Simulation summary

Sn₆TeSe₅ [C2/m]
functional: r2SCAN+rVV10
formation enthalpy: -0.4 eV atom⁻¹

Ca6GaGe2 [Immm]
functional: r2SCAN
V/N: 29 Å³/atom

PtCa₃N [Pnma]
functional: r2SCAN
remark: metallic, and in good metals electrons carry most of the heat
B/G: 2.07
longitudinal sound velocity: 4.55 km/s
shear sound velocity: 2.46 km/s
mean sound speed: 2.75 km/s
Debye temperature (ΘD): 296 K
minimal lattice thermal conductivity (k_min): 0.69 W/m·K

MnF₄ [P4₂/mnm]
functional: r2SCAN+U+rVV10
computed smallest direct gap: 2.18 eV

ScCsGeCl₆ [P312]
functional: r2SCAN+rVV10
computed VBM–CBM gap: 3.4 eV

C₂₂H₁₆F₆N₄O₈S₂U [P1̄]
functional: r2SCAN+rVV10
mean atoms-in-molecules (AIM) charge on F: -0.67 e

Cs4H2BrF [Imma]
functional: r2SCAN+SOC
spin splitting of the valence band: 0.00 meV
valence-band spin-splitting strength αv: 0.00 eV Å
spin splitting ΔCB: 0.00 meV
conduction band spin splitting parameter αc: 0.00 eV Å

Ba2N2F [C2/c]
functional: HSE06
computed VBM–CBM gap: 0.0 eV